Simulation summary

Si₂GeN₄ (P2₁/m, #11) | PET-OMat-S (machine-learned potential) | alloy formation enthalpy from the P63/m parent compounds Si₃N₄ and Ge₃N₄: 7.614 meV atom⁻¹
Si₃Ge₃N₈ (Pm, #6) | PET-OMat-S (machine-learned potential) | alloy formation enthalpy from the P63/m parent compounds Si₃N₄ and Ge₃N₄: 14.38 meV atom⁻¹
SiGe₅N₈ (Pm, #6) | PBEsol | alloy formation enthalpy from the P63/m parent compounds Si₃N₄ and Ge₃N₄: 8.893 meV atom⁻¹
Si5GeN8 (Pm) | PET-OMat-S (machine-learned potential) | alloy formation enthalpy from the P63/m parent compounds Si₃N₄ and Ge₃N₄: 10.51 meV atom⁻¹